Simulation summary

When one impact of a neutral 50 eV Ar atom on bare Si(100), with buckled dimers (p(2×2)) (incident at 55° from the normal, on a line that passes 1.52 Å from Si 0.7 Å below the top and 1.34 Å from Si 1.4 Å below the top, slab at 0 K, depths below the host's highest atom, negative above it) is calculated with r²SCAN molecular dynamics (remark: one trajectory, not a mean), the kinetic energy (KE) of the bombarding particle after 0.8 fs is 49.99 eV, the kinetic energy (KE) of the bombarding particle after 5 fs is 49.96 eV, the kinetic energy (KE) of the bombarding particle after 9.2 fs is 49.92 eV, the kinetic energy (KE) of the bombarding particle after 13.4 fs is 49.92 eV, the kinetic energy (KE) of the bombarding particle after 17.6 fs is 49.95 eV and the kinetic energy (KE) of the bombarding particle after 21.8 fs is 49.84 eV.